Calculated properties

SevenNet-0 (machine-learned potential) gives CdMg3TeSSe2 (Amm2) a cell volume per atom of 28 Å³ per atom.
r2SCAN predicts that CdZn$_{5}$SSe$_{5}$ (Cm) ([001], [010] shear strain component = +3.6%) has a wavenumber of the lowest-lying optical phonon at the Brillouin zone centre (negative if imaginary) of 39.48 1/cm.